First-principles data

Within r2SCAN+rVV10, nitrogen(III) fluoride [I-43d] is found to have a density of 2.09 g/cm³, an energy above competing phases of 9 meV/atom and a cohesive energy of 2.43 eV/atom. Within r2SCAN+D4, Hg2O [Cm] is found to have a density of 12.03 g/cm³, an energy above competing phases of 53 meV/atom and a states at Fermi level of 0.03 per eV per atom. Within r²SCAN, Mg2SeS [P-4m2] is found to have a density of 2.71 g/cm³, an energy above competing phases of 26 meV/atom and a cohesive energy of 3.77 eV/atom. Within r2SCAN+D4, SbBrF2 [P21] is found to have a density of 4.23 g/cm³ and an energy above competing phases of 31 meV/atom. Within r²SCAN, CuAsTe [Pnma] is found to have a density of 5.96 g/cm³, an energy above competing phases of -5 meV/atom, a cohesive energy of 3.08 eV/atom and a states at Fermi level of 0.18 per eV per atom. LaPrNiN2 [Pnma] was studied in r²SCAN, where its density equals 7.26 g/cm³, its energy above competing phases equals 0 meV/atom and its states at Fermi level equals 0.19 per eV per atom. Within r²SCAN, NaCoPtO4 [Imma] is found to have a density of 7.24 g/cm³, an energy above competing phases of 3 meV/atom and a cohesive energy of 4.47 eV/atom. Ca11Si6C6 [P21/c] was studied in HSE, where its density equals 2.27 g/cm³ and its energy above competing phases equals 106 meV/atom. Within r²SCAN, W2Re4Ir [Cmcm] is found to have a density of 20.67 g/cm³, an energy above competing phases of 163 meV/atom, a cohesive energy of 7.58 eV/atom and a states at Fermi level of 0.95 per eV per atom. AgSc2AsTe2 [R-3m] was studied in r2SCAN+rVV10, where its density equals 6.11 g/cm³, its energy above competing phases equals 26 meV/atom, its cohesive energy equals 4.41 eV/atom and its states at Fermi level equals 0.07 per eV per atom. KNa8V3O3S9 [Cmc21] was studied in HSE, where its density equals 2.23 g/cm³ and its energy above competing phases equals 8 meV/atom. PtSb2Te5 [P-3m1] was studied in r2SCAN+rVV10, where its density equals 7.45 g/cm³, its energy above competing phases equals 27 meV/atom, its cohesive energy equals 3.24 eV/atom and its states at Fermi level equals 0.08 per eV per atom. Within r²SCAN, ruthenium arsenide [P63/mmc] is found to have a density of 9.22 g/cm³, an energy above competing phases of 178 meV/atom, a cohesive energy of 4.74 eV/atom and a states at Fermi level of 0.63 per eV per atom. BBi [F-43m] was studied in r2SCAN+rVV10, where its density equals 8.92 g/cm³, its energy above competing phases equals 754 meV/atom and its cohesive energy equals 3.67 eV/atom. Within r²SCAN, Pd2Ag3Zn [P4/mmm] is found to have a density of 10.56 g/cm³, an energy above competing phases of -2 meV/atom, a cohesive energy of 3.30 eV/atom and a states at Fermi level of 0.23 per eV per atom. Within r2SCAN+rVV10, ZnIn2SnN4 [Pmn21] is found to have a density of 6.78 g/cm³, an energy above competing phases of 6 meV/atom and a cohesive energy of 3.85 eV/atom. Within r²SCAN, PtBe4Al [F-43m] is found to have a density of 7.24 g/cm³, an energy above competing phases of 14 meV/atom, a cohesive energy of 4.55 eV/atom and a states at Fermi level of 0.17 per eV per atom. Within r²SCAN, BaSiBr [I-4] is found to have a density of 3.51 g/cm³, an energy above competing phases of 105 meV/atom and a cohesive energy of 4.08 eV/atom. HfZr2Pd3Pt6 [P4/mmm] was studied in r²SCAN, where its density equals 15.87 g/cm³, its energy above competing phases equals 1 meV/atom and its states at Fermi level equals 0.12 per eV per atom. Within r²SCAN, Zr2RhIr3Zn2 [Pn-3m] is found to have a density of 13.23 g/cm³, an energy above competing phases of 2 meV/atom, a cohesive energy of 5.89 eV/atom and a states at Fermi level of 0.10 per eV per atom. Within r2SCAN+rVV10, Ga2BAsS2 [P3m1] is found to have a density of 4.29 g/cm³, an energy above competing phases of 74 meV/atom and a cohesive energy of 4.12 eV/atom. Within r2SCAN+U, CsKTi4V6O24 [R-3] is found to have a density of 3.22 g/cm³ and an energy above competing phases of 2 meV/atom. Ca3ThGe4 [Pmm2] was studied in r²SCAN, where its density equals 5.39 g/cm³, its energy above competing phases equals 71 meV/atom, its cohesive energy equals 4.19 eV/atom and its states at Fermi level equals 0.43 per eV per atom. Measurements on Sr2RuO4 (I4/mmm) find a density of 5.911 g/cm³ (K2NiF4 type). layered perovskite distrontium ruthenate was studied in r²SCAN, where its density equals 5.88 g/cm³, its energy above competing phases equals -11 meV/atom, its cohesive energy equals 5.39 eV/atom and its states at Fermi level equals 0.22 per eV per atom. Within r2SCAN+rVV10, tantalum oxytriiodide [C2/m] is found to have a density of 6.18 g/cm³, an energy above competing phases of 7 meV/atom and a cohesive energy of 4.37 eV/atom. Within r2SCAN+rVV10, Tl2MgSnSe4 [I-42m] is found to have a density of 6.54 g/cm³, an energy above competing phases of -6 meV/atom and a cohesive energy of 3.33 eV/atom. Na2SbAsSe4 [P-1] was studied in r2SCAN+rVV10, where its density equals 4.39 g/cm³, its energy above competing phases equals 15 meV/atom and its cohesive energy equals 3.05 eV/atom. Within r²SCAN, Mn4GaAl5 [C2/m] is found to have a density of 4.66 g/cm³, an energy above competing phases of 67 meV/atom, a cohesive energy of 3.58 eV/atom and a states at Fermi level of 0.42 per eV per atom. Within GGA-PBEsol, Li6Os8Rh7 [P-3m1] is found to have a density of 13.32 g/cm³ and a states at Fermi level of 0.80 per eV per atom. In experiments on CuO (C2/c), the density is 6.4 g/cm³ (monoclinic, 298 K). monoclinic copper(II) oxide [C2/c] was studied in r2SCAN+U, where its density equals 6.22 g/cm³ and its energy above competing phases equals 9 meV/atom. MoReOs6 [P-6m2] was studied in r²SCAN, where its density equals 20.73 g/cm³, its energy above competing phases equals -3 meV/atom, its cohesive energy equals 7.81 eV/atom and its states at Fermi level equals 0.65 per eV per atom. AlTi4Si2N8 [R3m] was studied in GGA-PBEsol, where its density equals 4.34 g/cm³, its energy above competing phases equals 72 meV/atom and its states at Fermi level equals 0.21 per eV per atom.